[MACE-MPA-0 (machine-learned potential)] Al2 Ga1 N3 (Cmc2_1), under biaxial strain of -1.6% in the (001) plane: cell volume per atom = 11 Å³/atom
[PET-OMat-S+D3(BJ) (machine-learned potential)] Ga4 N3 P1 (Imm2): cell volume per atom = 14 Å³/atom
[GGA-PBE] natrite (soda ash), under biaxial strain of -2.4% in the (001) plane: calculated direct band gap = 3.939 eV
[PET-MAD-S 1.6 (machine-learned potential)] Cd1 N2 Rb1 Y1 (P-4m2): stiffness matrix element C44 = 6.37 GPa, VRH Poisson's ratio = 0.284
[WC] Ca2 La1 Li1 O12 Ti4 (I4/mmm), at p = 4 GPa: calculated direct band gap = 1.966 eV
[GGA-PBEsol] Al1 Ga1 P2 (R3m): orientationally averaged effective hole mass (harmonic average) = 0.290 m_0
[GGA-PBE] C1 Co3 Fe3 Ga2 (P4mm), at p = 6 GPa: ΔV/V = -3.042 %
[LDA] ST12 carbon: structural energy difference relative to the R-3 form = 71.01 meV atom⁻¹
[optB88-vdW] As1 Ga4 P1 Sb2 (Cm), under biaxial strain of +0.8% in the (001) plane: cell volume per atom = 27 Å³/atom
[MEAM (force field)] AlN (aluminum nitride), [0001] axis strained uniaxially by +1.6%: E_strained − E_unstrained = 2.033 meV atom⁻¹, uniaxial stress (tension positive) = 3.984 GPa
[GGA-PBE] zinc-blende CdSe (F-43m), on the lattice of HgSe: K0 = 39 GPa; vs measured: unstrained CdSe (P63mc): bulk modulus 53 GPa
[MACE-MPA-0+D3(BJ) (machine-learned potential)] Al3 Ga5 Se8 (P3m1): arithmetic mean of the Voigt and Reuss shear moduli = 20.75 GPa, polycrystalline Young's modulus (Hill) = 52.40 GPa, stiffness matrix element C11 = 88.47 GPa, stiffness matrix element C12 = 28.48 GPa, stiffness matrix element C13 = 15.50 GPa, stiffness matrix element C33 = 51.12 GPa
[LDA] As3 Cs1 Hg4 (P4/mmm), in the CsCd4As3 lattice: density of states within about 0.2 eV of the Fermi energy = 0.221 states/eV per atom
[GW (G0W0@LDA)] macedonite (PTO): calculated VBM–CBM gap = 3.2 eV
[PET-OMat-S (machine-learned potential)] Ba1 C1 Cl1 N1 Te1 (P2_1/m), +2.4% biaxial (100) strain at constant perpendicular cell length: E_strained − E_unstrained = 3.267 meV atom⁻¹, mean in-plane stress σ∥ (positive = tensile) = 0.701 GPa
[PET-OMat-S (machine-learned potential)] Co1 Cu1 Ge1 Si1 (Pmc2_1), [010] axis strained uniaxially by +2.4%: E_strained − E_unstrained = 2.173 meV atom⁻¹, uniaxial stress (tension positive) = 2.033 GPa